[r²SCAN] ZnSiO3 (Ibam): calculated largest gap near EF = 4.040 eV, calculated energy gap between occupied and unoccupied states = 4.040 eV
[PBEsol] In6Mg2Sr (Immm, orthorhombic): DOS within ~0.4 eV of EF = 0.353 states/eV per atom
[LDA] hafnium diselenide (R-3m, rhombohedral), nanosheet, 4-layer-thick film: electron affinity (EA) = 5.5 eV
[PBEsol] Ga3AuSc4 (Pmm2, orthorhombic), neutral Ga on the Sc site (Ga_Sc) (next to 2 Au and 5 Ga), 32-atom supercell: DOS within ~0.4 eV of EF = 0.783 states/eV per atom
[LDA] Al3RhHf2 (R-3m, rhombohedral), neutral Rh on the Hf site (Rh_Hf), 24-atom supercell: DOS within ~0.4 eV of EF = 0.669 states/eV per atom
[optB86b-vdW] LiAuH2 (R-3m): hole effective mass (harmonic mean over directions) = 0.122 m0
[PBEsol] Pt2Ni6Ge3Si5 (Pm), neutral Ni vacancy (site 5 of 6), 32-atom cell, from the pure elements: defect formation energy = 1.7 eV
[HISS+SOC] Na3Ba3As2Bi (P-62m, hexagonal): calculated smallest direct gap = 1.229 eV
[r²SCAN+rVV10] Ga2Co (Fddd, orthorhombic), Fe at the Co position (Fe_Co), 1 out of 12: DOS within ~0.4 eV of EF = 0.497 states/eV per atom, spin polarization near the Fermi level = -13.08 %, total spin magnetic moment of the cell = 4.365 μ_B, maximum site-projected spin moment = 2.260 μ_B
[HISS] Ru4VZr5 (P4/mmm, tetragonal) (remark: not the ground state; doubtful): calculated band gap Eg = 0.0 eV
[LDA] Sn5Pd (Fmmm, orthorhombic), Co at the Pd position (Co_Pd), 1 out of 4: DOS within ~0.4 eV of EF = 0.512 states/eV per atom
[r²SCAN+SOC] Ga2Rh2Y (Cmme, orthorhombic): DOS within ~0.4 eV of EF = 0.477 states/eV per atom
[PET-MAD-S 1.6 (machine-learned potential)] AlNb5 (Cmmm, orthorhombic), (0 1 0) slab, slab thickness = 20.4 Å: specific surface energy = 2.5 J m-2
[PBEsol] SnSiTe3 (P-1, triclinic), As at the Te position (As_Te) (site 2 of 3), 1 out of 18 (remark: doubtful): ΔE_sub = 0.8 eV
[r²SCAN] Ga5Zr3 (Cmcm, orthorhombic), (1 0 0) slab, slab thickness = 8.8 Å: electron work function = 3.9 eV
[PBEsol] Ni5Rh2Ir (I4/mmm, tetragonal): DOS within ~0.4 eV of EF = 1.650 states/eV per atom, spin polarization near the Fermi level = -17.78 %, maximum site-projected spin moment = 0.749 μ_B